First-principles data

rev-vdW-DF2 gives an ordered monolayer of the amine C6H7N (R-NH2 → RNH2*, R = phenyl) on clean α-Al2O3(0001) surface (Γ = 2.56 molecules nm⁻², 1/cell) (remark: not checked against measurements) a reaction energy per molecule (from the uncoated surface and the gas, negative if favourable) of -1.86 eV and a reaction energy per area (from the uncoated surface and the gas, negative if favourable) of -4.8 eV/nm².
BEEF-vdW on rev-vdW-DF2 geometries predicts that an ordered monolayer of the carboxylic acid C7H6O2 (R-COOH → RCOO* + H*, R = phenyl, H* on a surface anion) on clean Cu2O(111) (Γ = 3.23 molecules nm⁻², 1/cell) (remark: not checked against measurements; a non-stoichiometric surface may be more stable; protons moved, so the layer isn't quite the equation's product; includes a rearrangement of the surface) has a reaction energy per molecule (from the uncoated surface and the gas, negative if favourable) of -1.56 eV.
BEEF-vdW on rev-vdW-DF2 geometries gives an ordered monolayer of the phosphonic acid C12H27O3P (R-PO(OH)2 → RPO3H* + ½ H2, R = dodecyl) on pristine Rh(111) (Γ = 3.22 molecules nm⁻², 1/cell) (remark: not checked against measurements) a reaction energy per molecule (from the uncoated surface and the gas, negative if favourable) of -1.85 eV and a work function of the uncoated surface of 5.37 eV.
rev-vdW-DF2 gives an ordered monolayer of the phosphonic acid C8H19O3P (R-PO(OH)2 → RPO3H* + H*, R = octyl, H* on a surface anion) on bare (-111) surface of the monoclinic polymorph of HfO2 (Γ = 4.58 molecules nm⁻², 2/cell) (remark: not checked against measurements; a proton has passed between the heads, so the equation gives their average form) a reaction energy per molecule (from the uncoated surface and the gas, negative if favourable) of -3.21 eV and a reaction energy per area (from the uncoated surface and the gas, negative if favourable) of -14.7 eV/nm².
BEEF-vdW on rev-vdW-DF2 geometries predicts that an ordered monolayer of the carboxylic acid C12H24O3 (R-COOH → RCOO* + H*, R = 11-hydroxyundecyl, H* on a surface anion) on bare (001) surface of the monoclinic polymorph of WO3 (Γ = 3.69 molecules nm⁻², 2/cell) (remark: not checked against measurements; protons moved, so the layer isn't quite the equation's product) has a reaction energy per molecule (from the uncoated surface and the gas, negative if favourable) of -1.68 eV.
rev-vdW-DF2 predicts that an ordered monolayer of the thiol C11H24S (R-SH → RS* + ½ H2, R = undecyl) on clean TiN(100) (Γ = 3.74 molecules nm⁻², 1/cell) (remark: not checked against measurements) has a reaction energy per molecule (from the uncoated surface and the gas, negative if favourable) of -1.97 eV, a reaction energy per area (from the uncoated surface and the gas, negative if favourable) of -7.4 eV/nm² and a work function of the uncoated surface of 3.20 eV.
r2SCAN+rVV10 on rev-vdW-DF2 geometries gives an ordered monolayer of the alkyne C10H18 (R-C≡CH → RCC* + ½ H2, R = octyl) on pristine Mo(110) (Γ = 4.09 molecules nm⁻², 2/cell) (remark: not checked against measurements) a reaction energy per molecule (from the uncoated surface and the gas, negative if favourable) of -4.24 eV and a work function of the uncoated surface of 4.77 eV.
rev-vdW-DF2 predicts that an ordered monolayer of the thiol C10H5F17S (R-SH → RS* + H*, R = 1H,1H,2H,2H-perfluorodecyl, H* on a surface anion) on bare wurtzite ZnO(10-10) (Γ = 2.98 molecules nm⁻², 1/cell) (remark: not checked against measurements) has a reaction energy per molecule (from the uncoated surface and the gas, negative if favourable) of -2.56 eV and a reaction energy per area (from the uncoated surface and the gas, negative if favourable) of -7.6 eV/nm².